First-principles data

Q: What does r2SCAN give for RuAl7 (space group Cmmm, #65)?
A: The volume per atom is 14.9 Å³/atom.

Q: What does r2SCAN give for SrBiAsO6 (space group P312, #149) ((0001) biaxial strain, ε = +2.4%)?
A: The volume per atom is 14.6 Å³/atom.